{"formula": "CrV5", "sg": "P4/mmm, no. 123", "case": "in the Ta5Cr lattice", "xc": "WC", "remark": "doubtful", "average DOS within approximately ±0.2 eV of the Fermi level [states/eV per atom]": 1.873, "spin polarisation near the Fermi level [%]": -21.94, "maximum spin magnetic moment on a single atom [μB]": 2.587}
{"formula": "Fe5Ni", "sg": "P2/m, no. 10", "xc": "DFT (PBEsol)", "remark": "doubtful", "average DOS within approximately ±0.2 eV of the Fermi level [states/eV per atom]": 1.292, "spin polarisation near the Fermi level [%]": 9.90, "G_Hill [GPa]": 138.3, "E_VRH [GPa]": 341.6, "maximum spin magnetic moment on a single atom [μB]": 1.969, "Voigt-Reuss-Hill Poisson ratio ν_VRH": 0.235}
{"formula": "GaMn", "sg": "Cmcm, no. 63", "case": "+3.6% shear deformation between [100] and [010]", "xc": "TM", "average DOS within approximately ±0.2 eV of the Fermi level [states/eV per atom]": 0.676, "average electron speed at the Fermi level [10⁵ m/s]": 4.070, "spin polarisation near the Fermi level [%]": -34.31, "maximum spin magnetic moment on a single atom [μB]": 3.151}
{"formula": "Zn2PdPt3Y2", "sg": "P3m1, no. 156", "xc": "AM05", "average DOS within approximately ±0.2 eV of the Fermi level [states/eV per atom]": 0.394}